## (100) surface of Si0.5Ge0.5 in the 2×1 reconstruction with one H at each end of every dimer, etch step (*Ge)(*Si)(*SiH)GeF + HF(g) → (*Si)(*SiH)GeF2 + *GeH (HF breaking the Ge-Ge back bond), at the Ge that starts bonded to F at 1.77, Si at 2.40, Si at 2.47 and Ge at 2.44 Å, whose 2.44 Å bond breaks, 1.22 nm² cell
HSE06-D3(BJ)//r2SCAN+rVV10 results
remark: its k-points omit Γ, so the gap may be too wide; one random arrangement of the alloy
calculated band gap of the thin slab before the reaction step, including surface states: 2.04 eV
highest occupied orbital energy of the initial slab on the absolute vacuum scale: -5.60 eV
vacuum-referenced lowest unoccupied eigenvalue of the slab prior to the step: -3.56 eV
calculated thin-slab band gap including surface states at the transition state: 1.92 eV
calculated energy gap Eg of the thin slab with its surface states after reaction, before product desorption: 2.16 eV

## a-Si3N4 with 4.3 NH2/nm² and 4.3 NH/nm², etch step (*N)2(*NH)Si(OH) + H2O(g) → (*N)2Si(OH)2···*NH2 (H2O adding across the Si-N back bond (to *NH), with a neighbouring group of the surface as the proton's relay), at the Si that starts bonded to O at 1.64, N at 1.71, N at 1.79 and N at 1.86 Å, 1.16 nm² cell
r2SCAN+rVV10 results
remark: one patch of a glass that a learned potential made; one site of one small amorphous model; the surface is metastable, as it has a lower form
calculated band gap of the thin slab before the reaction step, including surface states: 3.82 eV